DFT results

Zr-substituted InGaZnO4 (R3m, 11.1% of the Ga sublattice, 1.4×10²¹ cm⁻³), host crystal with unmixed Ga and Zn layers at its undoped r2SCAN lattice constants, regularly spaced neutral dopants, without spin-orbit effects by r2SCAN meta-GGA (remark: not checked against measurements) → mean position above Ev of the Zr d level in the conduction band 4.94 eV, Zr d-band minimum in the conduction band (relative to EV) 4.64 eV, upper edge of the Zr d level in the conduction band relative to the VBM 5.21 eV, fractional occupation of the Zr d level in the conduction band 0.0 %, Zr character of the Zr d level in the conduction band 56 %
gaseous SiFClBrI⁻, doublet, anion of: bromochlorofluoroiodosilane by ωB97X-D3(BJ) → ZPE correction 0.159 eV, lowest vibrational frequency in the harmonic approximation 63 cm-1, maximum harmonic wavenumber ν̃_max 822 cm-1
gas-phase ion-pair formation e⁻ + GaMe2(NC4H8) → GaMe(NC4H8)⁺ + CH3⁻ + e⁻, ligand: pyrrolidino by r2SCAN-D4//ωB97X-D3(BJ) (remark: not checked against measurements) → thermochemical onset at 0 K 9.19 eV
the reaction CNH2* → CNH* + H* on Ir(111) by rev-vdW-DF2 (remark: not checked against measurements) → energy of reaction with all species adsorbed separately 0.50 eV
chlorine-terminated Si(111) surface, reaction H(g) + Cl* → HCl(g) (abstraction by a radical) at a surface Si atom, surface cell area 1.15 nm² by RPBE//r2SCAN+rVV10 (remark: not checked against measurements) → E_ads before reaction (negative = bound) 0.05 eV, net reaction energy including product desorption, from separated reactants to separated products -0.83 eV, reaction energy to the adsorbed product state, referenced to the separated reactants, before desorption -0.76 eV, energy needed to release the adsorbed product into the gas phase -0.07 eV
gas-phase reaction BBr3(NH3) → BBr3 + NH3 by PBE0-D3(BJ) (remark: this method missed its lab check) → bond dissociation enthalpy, ΔH_298 116.0 kJ mol⁻¹, entropy change of the reaction at 298 K and 1 bar 152 J/(mol K)
reaction Ni(CH2CHCH2)(Cp)* → Ni(CH2CHCH2)* + (Cp)* on Al/Ni-terminated NiAl(110) precovered with 12.8 Al per nm², 0.94 nm² surface supercell by r2SCAN+rVV10//rev-vdW-DF2 (remark: the same calculation in rev-vdW-DF2 missed its lab check on clean surfaces' barriers; DFT didn't follow the whole path; it binds differently on the clean surface; the clean surface's value is doubtful) → ETS(covered) − ETS(clean), both relative to the gas phase -0.91 eV
orthorhombic antipolar ZrO2 (space group No. 61, Pbca) containing germanium on 6.25% of its cation sites, polar-phase (111) in-plane lattice, ε∥ = -2%, this phase in its lowest-energy epitaxial orientation, single quasirandom Zr30Ge2O64 supercell by r2SCAN meta-GGA (remark: not checked against measurements) → energy above the polar Pca2_1 film 2.4 meV per formula unit